PET-OMat-S (machine-learned potential) gives A15 Nb3Rh (remark: without LO-TO splitting) a highest-frequency Γ mode without LO–TO splitting of 293 1/cm.

PBEsol predicts that Ta2VSiC4 in P3m1 has a cell volume per atom of 12 Å³/atom.

rVV10 gives Ga4SeS5 in Cm a hole effective mass (harmonic mean over directions) of 0.829 mₑ, a GH of 14.12 GPa, a Hill-averaged Young's modulus of 37.97 GPa, a Γ-point frequency of the computational cell's topmost phonon branch of 359.1 1/cm, a mixing energy relative to Ga2S3 and Ga2Se3 in the Cmc21 structure of 7.851 meV per atom and a Voigt-Reuss-Hill Poisson ratio ν_VRH of 0.345.

r²SCAN+D4 gives Cs2AgAs (cesium silver arsenide) in Cmcm (+4.5% biaxial strain in (001), no Poisson relaxation) a strain energy of 18.05 meV per atom and a mean biaxial stress (tension positive) of 1.540 GPa.